Calculated properties

hexagonal GaN (gallium nitride) [P63mc, No. 186], Ni interstitial at the (a+c)-type threading dislocation of mixed character, b = 1/3⟨11-23⟩, line direction [0001], slip plane (1-100), lowest-energy core found, one defect every 10.4 Å along the line by r²SCAN -> distance from Ni to its nearest atom (at the core, charge +1) 1.92 Å, Löwdin charge of Ni (at the core, charge +1) 1.03 e, Hirshfeld moment of Ni (at the core, charge +1) 0.66 μB, distance of its best site from the core's centre (charge +1) 4.2 Å, excess Voronoi volume of its best site in the clean core (charge +1) 9.5 %
amorphous Al2O3 with 7.2 OH/nm², reaction O-[C4H12NSi]* + WF6 → O-WF5* + [C4H12NSi]F at a full inhibitor layer of bis(dimethylamino)dimethylsilane (bound by SiMe2(NMe2)2 + H* → SiC4H12N* + C2H7N; 1.8 per nm²), less one molecule per cell,, supercell area of 1.11 nm² by HSE06-D3(BJ)//r²SCAN+rVV10 (remark: not checked against measurements; one patch of a glass that a learned potential made; other bonds change too; the slab has a lower form) -> reaction energy (from the separated reactants to the adsorbed products) -1.34 eV, reaction energy (from the separated reactants to the separated products) -0.66 eV